r2SCAN+rVV10 predicts that the band of the Si-O stretch of OH bonded to Si (the lower in wavenumber of 2 such; one mode per cell) at the reacting site before the step O-H* + O-Hf(C5H5)(NMe2)2* → (O)2Hf(C5H5)(NMe2)* + HNMe2 (earlier: HfCp(NMe2)3 binds at O-H and loses NMe2 as HNMe2) on amorphous SiO$_{2}$ surface with 4.1 OH groups per nm² (lateral cell size 1.5 nm²) (remark: one small patch, and a learned potential made the glass) has an average bond length for the stretching mode of 1.633 Å, a bond-projected interatomic force constant in Cartesian coordinates of 25.1 eV/Å² and a fraction of the band's vibrational character from the assigned motion of 77 %.